Calculated properties

At the GGA-PBEsol level, a (110)-oriented zinc-blende mercury telluride surface (7.0 Å film) shows a surface energy per unit area of 0.20 J/m^2. According to r²SCAN, a substitutional gold impurity in nickel (Ni) (1 in 27) has an average DOS within approximately ±0.4 eV of the Fermi level of 1.170 states/eV per atom, a near-EF spin polarization of -74.27 % and a largest local spin magnetic moment μ_spin of 0.776 μB. At the DFT-LDA level, β-silicon nitride (P6_3/m) shows a calculated band gap of 4.08 eV. In the lab, Si3N4 (amorphous) shows a band gap of 5.0 eV (approximate value). According to rSCAN, Pd8In2Se (P4/mmm) has an average DOS within approximately ±0.4 eV of the Fermi level of 0.320 states/eV per atom.